gallium arsenide (GaAs) (#216), F_i at the As core of the perfect 60° dislocation, Burgers vector 1/2⟨110⟩, line along ⟨110⟩, glide plane (111), core structure: glide set, with a 5/7 ring and a single period, one defect per 16.0 Å of line / r2SCAN meta-GGA / F nearest-neighbour distance at the dislocation core (q = +1): 1.93 Å / Löwdin atomic charge of F at the dislocation core (defect charge state +1): -0.50 e / distance of the lowest-energy site from the dislocation core centre, charge state +1: 1.3 Å / excess Voronoi cell volume in the defect-free core at its preferred segregation site (charge state +1): 4.4 %
silicon carbide (SiC) (#216), C-site F at the C core of the 90° Lomer dislocation, Burgers vector 1/2⟨110⟩, line along ⟨110⟩, glide plane (001), core structure: 5/7 ring, one defect per 12.3 Å of line / r2SCAN meta-GGA (remark: an electronic state is unsure; the crystal between the cell's cores is strongly sheared) / nearest-neighbour distance of F in the bulk, charge state +2: 1.79 Å / q_Löwdin(F), bulk, defect charge +2: -0.43 e / Hirshfeld moment on the F atom in the bulk crystal (q = +2): 0.05 Bohr magnetons
gallium antimonide (GaSb) (#216), F_i at the 30° Sb-core Shockley partial, Burgers vector 1/6⟨112⟩, line along ⟨110⟩, glide plane (111), core structure: glide set, with its core atoms paired along the line, one defect per 17.3 Å of line / r2SCAN meta-GGA / F nearest-neighbour distance at the dislocation core (q = -1): 1.87 Å / Löwdin atomic charge of F at the dislocation core (defect charge state -1): -0.54 e / distance of the lowest-energy site from the dislocation core centre, charge state -1: 0.3 Å / excess Voronoi cell volume in the defect-free core at its preferred segregation site (charge state -1): 5.7 %